Calculated properties

tetragonal MgGeAs2 (I-42d, tetragonal) by PBEsol => heat of formation -0.2 eV/atom
Ac2SnI2 (R-3m) by r²SCAN+rVV10 => heat of formation -1.4 eV/atom
cubic InPdY2 (Fm-3m, cubic) by r²SCAN => heat of formation -0.7 eV/atom
rhombohedral Cd2Pt3Ge (R-3m, rhombohedral) by r²SCAN => heat of formation -0.4 eV/atom
triclinic Cu23SrO24 (P-1, triclinic) by r²SCAN+U => heat of formation -0.9 eV/atom
rhombohedral SnZn2O4 (R-3, rhombohedral) by r²SCAN => heat of formation -1.6 eV/atom
tetragonal GaAg2TlTe4 (I-4, tetragonal) by HSE06+D3 => heat of formation -0.2 eV/atom
Zn4Ta2O9 (P-3c1) by r²SCAN => heat of formation -2.3 eV/atom
tetragonal Ru3Si (P4/mmm, tetragonal) by PBEsol => heat of formation -0.3 eV/atom
monoclinic HgC4N2H4Br2 (C2/m, monoclinic) by r²SCAN+D4 => heat of formation -0.1 eV/atom
double perovskite NbInBa2O6 by r²SCAN => heat of formation -2.9 eV/atom
orthorhombic InYTe3 (Cmc21, orthorhombic) by r²SCAN+rVV10 => heat of formation -1.0 eV/atom
orthorhombic Mg6Ge2Si (Immm, orthorhombic) by r²SCAN => heat of formation -0.3 eV/atom
Sr6Cu3N5 (P42mc) by r²SCANh => heat of formation -0.6 eV/atom
orthorhombic NbTaO5 (Pnma, orthorhombic) by r²SCAN => heat of formation -2.9 eV/atom
trigonal Bi4As2Se3 (P-3m1, trigonal) by vdW-DF3-opt2 => heat of formation -0.2 eV/atom